Calculated properties

r²SCAN+rVV10 run on Pca2_1 ZrO2 (001) slab in vacuum (4 cation layers), polar axis c, in-plane lattice relaxed, with areas as cut, bare, faces named by its polarization as cut (remark: not checked against measurements; the film left that phase as it relaxed, and what it became depends on the search) finished: interplanar spacing of cation planes 1 and 2, indexed from the surface the polarization points toward = 2.441 Å, interplanar spacing of cation planes 2 and 3, indexed from the surface the polarization points toward = 2.884 Å, interplanar spacing of cation planes 3 and 4, indexed from the surface the polarization points toward = 2.441 Å
r²SCAN+rVV10 run on Pca2_1 Hf0.5Zr0.5O2 (111) slab in vacuum (8 cation layers), polar axis c, Hf and Zr in alternate planes, with 4 H2O taken up on each face and 1 × (H⁺ taken off on the positive face and H⁺ added on the negative face) per 45 Å² cell (remark: not checked against measurements) finished: interplanar spacing of cation planes 1 and 2, indexed from the surface the polarization points toward = 2.932 Å, interplanar spacing of cation planes 2 and 3, indexed from the surface the polarization points toward = 2.940 Å, interplanar spacing of cation planes 3 and 4, indexed from the surface the polarization points toward = 2.946 Å, interplanar spacing of cation planes 4 and 5, indexed from the surface the polarization points toward = 2.948 Å, interplanar spacing of cation planes 5 and 6, indexed from the surface the polarization points toward = 2.951 Å, interplanar spacing of cation planes 6 and 7, indexed from the surface the polarization points toward = 2.948 Å